Simulation summary

| formula | symmetry | functional | result |
|---|---|---|---|
| BiAlAgY4Ca | Fmmm | r2SCAN | volume 27.8 Å³/atom |
| La2PtN2 | I4/mmm | HSE06 | theoretical least direct gap 0.18 eV; theoretical band gap with spin-orbit coupling 0.00 eV |